Calculations on TiBiS2 in P-6m2 (on the lattice of TiBiSe2) with DFT (r2SCAN) yield a density of states within about 0.2 eV of the Fermi level of 0.305 states/eV per atom, a mean Fermi velocity of 7.038 10⁵ m/s, a spin polarisation near the Fermi level of 29.36 % and a largest spin moment on one atom of 0.714 μB.
Calculations on 1T-SiTe2 in P-3m1 (+2.4% biaxial strain in the (0001) plane, other dimensions held) with hybrid DFT (HSE06) yield a density of states within about 0.2 eV of the Fermi level of 0.330 states/eV per atom and a mean Fermi velocity of 4.405 10⁵ m/s.
With r2SCAN+SOC, we obtain for WRuN in C2/m a density of states within about 0.2 eV of the Fermi level of 0.549 states/eV per atom.
With v2-sregTM, we obtain for MnInAl in P42/mmc (remark: not the ground state) a density of states within about 0.2 eV of the Fermi level of 0.436 states/eV per atom, a spin polarisation near the Fermi level of 1.12 % and a largest spin moment on one atom of 2.151 μB.
With DFT (r2SCAN), we obtain for delta-WN (+1.5% shear strain between [0001] and [1-100]) a density of states within about 0.2 eV of the Fermi level of 0.494 states/eV per atom, a mean Fermi velocity of 7.323 10⁵ m/s, an energy relative to the unstrained cell of 0.862 meV/atom and a shear stress of 1.846 GPa.
Calculations on Ba2IrNiO6 in Fm-3m with DFT (PBEsol) (remark: doubtful: two programs disagree under PBEsol) yield a density of states within about 0.2 eV of the Fermi level of 0.333 states/eV per atom.
Calculations on Ba4PtPd in C2/m with optB88-vdW yield a density of states within about 0.2 eV of the Fermi level of 0.465 states/eV per atom.
Calculations on La2CuSiAl6 in P4mm with LAK (remark: doubtful) yield a density of states within about 0.2 eV of the Fermi level of 0.455 states/eV per atom.